First-principles data

According to PBEsol on HSE06 geometries, a cobalt dopant on a gallium site in wurtzite gallium mononitride (charge 0, spin 2, about Cs symmetry, nucleus: Ga with 4 N at 1.94 to 1.96 Å, 3.16 Å from the atom with the most spin) (remark: not a gapped ground state in this method; the isotropic part lacks core polarization) has a gallium-69 contact hyperfine constant of 5.43 MHz and a ⁶⁹Ga anisotropic hyperfine parameter b (A∥ = a + 2b) of 1.38 MHz.